Calculated properties

## MgSn(AsO4)2 (C2/m, #12)
r2SCAN results
m_h* along b: 0.92 m_e
hole effective mass at 2° from the normal to the bc plane: 6.5 m_e

## BaMg2PtGe (I4mm)
r2SCAN results
11 component of the elastic stiffness tensor in Voigt notation: 102 GPa
12 component of the elastic stiffness tensor in Voigt notation: 19.8 GPa
13 component of the elastic stiffness tensor in Voigt notation: 47.1 GPa
33 component of the elastic stiffness tensor in Voigt notation: 95.4 GPa
44 component of the elastic stiffness tensor in Voigt notation: 25.1 GPa
66 component of the elastic stiffness tensor in Voigt notation: 20.3 GPa

## Ca-Ag-Au-Sn compound CaAgAuSn (F-43m, #216)
r2SCAN results
ε_2 at 0.5 eV excluding the intraband (Drude) term: 46
ε_2 at 0.75 eV excluding the intraband (Drude) term: 28
ε_2 at 1 eV excluding the intraband (Drude) term: 21
ε_2 at 1.25 eV excluding the intraband (Drude) term: 21
ε_2 at 1.5 eV excluding the intraband (Drude) term: 40
ε_2 at 2 eV excluding the intraband (Drude) term: 15

## Y-Pd-Zn compound Y2PdZn (P21/m, #11)
r2SCAN results
spectral extent of optical hyperbolicity: 0.00 eV
average interband dielectric loss factor ε″ over the 800–2500 nm band: 41